Simulation summary

Formula & Space group & System & Functional & Result \\
\hline
BaGa$_{2}$As$_{2}$ & P2$_{1}$/c & - & r²SCAN & rigidity modulus 27 GPa; elastic modulus (E) 67 GPa \\
CsHf$_{2}$I$_{9}$ & P2/c & - & r²SCAN+rVV10 & total magnetic moment per atom 0.0 μB per atom \\
Ba$_{8}$Sr$_{8}$Ti$_{15}$GeO$_{48}$(110) & I4mm & - & r²SCAN & specific surface energy 1.2 J/m2 \\
CoO2 & I4/m & - & r²SCAN & theoretical E$_{gap}$ 0.1 eV \\
Pr$_{2}$UN$_{3}$ & C2/m & - & r²SCAN+rVV10 & volumetric mass density 9.59 g/cm3; E$_{compound}$ − E$_{competing}$ phases -11 meV per atom; density of states at the Fermi level 0.37 per eV per atom \\
BaIrIn2 & Cmcm & - & r²SCAN & rigidity modulus 26 GPa; elastic modulus (E) 68 GPa \\
MnAl$_{7}$W$_{12}$O$_{48}$ & P1 & - & r²SCAN & bulk modulus B 35 GPa \\
CrV(P2O7)2 & P1 & - & r²SCAN+U+rVV10 & E$_{f}$ -2.4 eV atom⁻¹ \\
InGa2N3 & Cmc21 & neutral N vacancy & r²SCAN with the RPA's correction & RPA-corrected nitrogen vacancy formation energy 2.43 eV \\
monoclinic CuMnO$_{2}$ & - & - & r²SCAN+rVV10 & area-weighted mean surface energy from the Wulff construction 0.91 J/m2; proportion of the equilibrium particle surface occupied by the dominant facet type 47 %; equilibrium morphology flatness 1.61; elongation of the equilibrium crystal shape 1.43; sphericity of the Wulff shape 0.81; 5 nm particle formation energy -1.454 eV atom⁻¹ \\
Ca$_{2}$Rh$_{3}$Si(01-12) & R-3m & - & r²SCAN & WF 3.5 eV \\
Cu$_{2}$ZnSiSe$_{2}$S$_{2}$ & Pmn2$_{1}$ & - & r²SCAN & volumetric mass density 4.72 g/cm3; E$_{compound}$ − E$_{competing}$ phases -1 meV per atom; cohesive energy 3.69 eV atom⁻¹ \\